First-principles data

## Y2ScZn (P4mm), (110) surface, 9.7 Å film
WC results
remark: doubtful: it includes the strain energy of another functional's geometry
surface energy: 1.24 J/m²

## NbRu2NiAl2(010) (Amm2), 6.3 Å slab
DFT (r2SCAN) results
surface energy: 2.23 J/m²

## Mg8Ag2In(010) (Imm2), 21.3 Å slab
hybrid DFT (HSE06) results
remark: doubtful: it includes the strain energy of another functional's geometry
surface energy: 0.73 J/m²

## Hf3Si(100) (I4/mmm), 8.2 Å slab
DFT-PBEsol results
surface energy: 1.82 J/m²

## Ni5Ge(100) (Cmmm), 7.1 Å slab
DFT-PBEsol results
surface energy: 2.32 J/m²

## Ga4AlN3P2(100) (C2), 3.8 Å slab
HISS results
remark: doubtful: it includes the strain energy of another functional's geometry
surface energy: 1.82 J/m²

## LuAgSn(10-10) (P63mc), 8.0 Å slab
r²SCAN+SOC results
remark: doubtful: it includes the strain energy of another functional's geometry
surface energy: 1.34 J/m²

## InAs(001) (P42/mnm), 8.6 Å slab
DFT-PBEsol results
surface energy: 0.51 J/m²
expt.: InAs (F-43m): surface energy = 0.43 J/m² (single crystal, (110) face, indentation)

## perovskite GdMnO3(100), 11.1 Å slab
PET-OMat-S (machine-learned potential) results
remark: not the ground state
surface energy: 0.92 J/m²

## CsLiCu2Br4 (I222), (100) surface, 9.8 Å film
DFT-PBEsol results
surface energy: 0.23 J/m²

## HfZrCu6(11-20) (R-3), 7.4 Å slab
MACE-MPA-0 (machine-learned potential) results
surface energy: 1.49 J/m²

## NiBi (Cmcm), (100) surface, 3.7 Å film
HSE03+SOC results
remark: doubtful: it includes the strain energy of another functional's geometry
surface energy: 0.44 J/m²

## NbAu(100) (Cmme), 5.4 Å slab
r²SCAN+D3(BJ) results
surface energy: 2.24 J/m²

## K2AgAuTe2(11-20) (P-6m2), 4.7 Å slab
DFT (r2SCAN) results
surface energy: 0.30 J/m²

## Ca2ZrO4(100) (Pbam), 11.4 Å slab
r²SCAN+D3(BJ)-ATM results
surface energy: 1.66 J/m²

## Zr3Ti3Ge2Si(10-10) (P-62m), 12.1 Å slab
r²SCAN+SOC results
remark: doubtful: it includes the strain energy of another functional's geometry
surface energy: 2.25 J/m²